Co2VAl [Fm-3m] by r2SCAN → magnetic moment per atom 0.50 Bohr magnetons per atom; vs experimental value: saturation moment per atom 0.412 μB (L2_1/B2, partial B2 disorder)
CeFe8Ni4 [I4/mmm] by r2SCAN → magnetic moment per atom 1.85 Bohr magnetons per atom
PtIn2Se4 [C2/m] by r²SCAN+rVV10 → magnetic moment per atom 0.00 Bohr magnetons per atom
Ti2BrCl3 [Ima2] by r²SCAN+U+rVV10 → magnetic moment per atom 0.00 Bohr magnetons per atom
Mn2YGeSi [I4mm] by r2SCAN → magnetic moment per atom 0.00 Bohr magnetons per atom
Bi2Ba4O9 [P-3m1] by r2SCAN → magnetic moment per atom 0.00 Bohr magnetons per atom
A15 triniobium aluminide by r2SCAN → magnetic moment per atom 0.00 Bohr magnetons per atom
AlAcI [P-3m1] by rev-vdW-DF2 → magnetic moment per atom 0.00 Bohr magnetons per atom
MnCoN2 [Pna2_1] by r2SCAN → magnetic moment per atom 0.00 Bohr magnetons per atom
Ta2ScB2O [Cmmm] by PBE → magnetic moment per atom 0.00 Bohr magnetons per atom
alpha-sodium trioxovanadate(V) by PBE → magnetic moment per atom 0.00 Bohr magnetons per atom
TbTl4Te5 [R-3m] by r²SCAN+rVV10 (remark: 4f moments left out) → magnetic moment per atom 0.00 Bohr magnetons per atom
monoclinic SiAs [C2/m] by r2SCAN → magnetic moment per atom 0.00 Bohr magnetons per atom
gadolinium aluminate (GdAlO3) [I4/mcm] by r2SCAN → magnetic moment per atom 0.00 Bohr magnetons per atom
ScNdN2 [R-3m] by PBE (remark: 4f moments left out) → magnetic moment per atom 0.00 Bohr magnetons per atom
Cs2PtO2 [Immm] by r2SCAN → magnetic moment per atom 0.00 Bohr magnetons per atom
ZnFe3B2 [C2/m] by r2SCAN (remark: the magnetic order is undecided) → magnetic moment per atom 0.00 Bohr magnetons per atom
CrCoCsF6 [C2/m] by r²SCAN+U → magnetic moment per atom 0.00 Bohr magnetons per atom
In(OH)3·H2O [Pc] by r²SCAN+rVV10 → magnetic moment per atom 0.00 Bohr magnetons per atom
RuFeSr2O6 [C2/m] by PBE+U → magnetic moment per atom 0.00 Bohr magnetons per atom
Si3(NH3)H3NBr6 [Cm] by r²SCAN+D4 → magnetic moment per atom 0.00 Bohr magnetons per atom
OsMn [Pnma] by r2SCAN → magnetic moment per atom 0.00 Bohr magnetons per atom
RbNaPbTe2 [I-4m2] by HSEsol → magnetic moment per atom 0.00 Bohr magnetons per atom
Mn4F11 [P1] by r²SCAN+U → magnetic moment per atom 1.13 Bohr magnetons per atom